| crystal | space group | theory | result |
|---|---|---|---|
| NaAc₂NbO₆ | #14 | r2SCAN | nearest-neighbour Nb–O distance 1.99 Å; nearest-neighbour Na–O distance 2.32 Å; nearest-neighbour Ac–O distance 2.48 Å |
| Sc₁₀B₂Cl₁₅ | #2 | r2SCAN | nearest-neighbour Sc–B distance 2.29 Å; nearest-neighbour Sc–Cl distance 2.52 Å |
| MnFe₅Ni₆ | #65 | r2SCAN | d_NN(Fe–Fe) 2.48 Å; nearest-neighbour Fe–Ni distance 2.48 Å; nearest-neighbour Mn–Ni distance 2.51 Å |
| Sc₈Cu₂Au | #12 | r2SCAN | d_NN(Cu–Cu) 2.68 Å; nearest-neighbour Sc–Cu distance 2.69 Å; nearest-neighbour Sc–Au distance 2.85 Å |
| V₅Ru₆As | #71 | r2SCAN | nearest-neighbour V–Ru distance 2.49 Å; nearest-neighbour Ru–As distance 2.51 Å |
| Hf₆IrTe₂ | #189 | r2SCAN | nearest-neighbour Hf–Ir distance 2.65 Å; nearest-neighbour Hf–Te distance 2.97 Å |
| Ca₂Ru₂Zn₁₅ | #166 | r2SCAN | d_NN(Ru–Ru) 2.47 Å; d_NN(Zn–Zn) 2.52 Å; nearest-neighbour Ca–Ru distance 3.12 Å |
| Sc₃ON₂ | #71 | r2SCAN | nearest-neighbour Sc–N distance 2.20 Å; nearest-neighbour Sc–O distance 2.24 Å |
| Cs₂ZnSiTe₄ | #70 | r2SCAN+rVV10 | nearest-neighbour Si–Te distance 2.52 Å; nearest-neighbour Zn–Te distance 2.66 Å; nearest-neighbour Cs–Te distance 3.90 Å |
| Ir₂AlB₂ | #139 | r2SCAN | d_NN(B–B) 2.16 Å; nearest-neighbour Ir–B distance 2.17 Å; nearest-neighbour Ir–Al distance 2.62 Å |
| Ba₈PdPt₃ | #166 | r2SCAN+rVV10 | nearest-neighbour Ba–Pt distance 3.11 Å; nearest-neighbour Ba–Pd distance 3.15 Å |
| Mg₃MoPd₁₂ | #123 | r2SCAN | nearest-neighbour Mo–Pd distance 2.72 Å; d_NN(Pd–Pd) 2.72 Å; nearest-neighbour Mg–Pd distance 2.76 Å |
| YPd₉Sn₂ | #123 | r2SCAN | nearest-neighbour Pd–Sn distance 2.81 Å; d_NN(Pd–Pd) 2.82 Å; nearest-neighbour Y–Pd distance 2.86 Å |
| PdAu₄Zn₃ | #139 | r2SCAN | nearest-neighbour Au–Zn distance 2.71 Å; nearest-neighbour Pd–Au distance 2.84 Å |
| Sc₆GaAs₂S₃ | #12 | r2SCAN | nearest-neighbour Sc–S distance 2.65 Å; nearest-neighbour Sc–As distance 2.67 Å; nearest-neighbour Sc–Ga distance 2.67 Å |
| ScCu₈Ga₃ | #156 | r2SCAN | d_NN(Cu–Cu) 2.38 Å; nearest-neighbour Cu–Ga distance 2.72 Å; nearest-neighbour Sc–Cu distance 2.83 Å |